Calculated properties

According to optB88-vdW//r2SCAN+rVV10, HfCl4 adsorbed on (101)-oriented α-cristobalite SiO2 capped with 4.9 Cl atoms per nm² of surface (1.63 nm² surface unit cell) (remark: not checked against measurements) has a molecular adsorption energy (negative if bound) of -0.48 eV.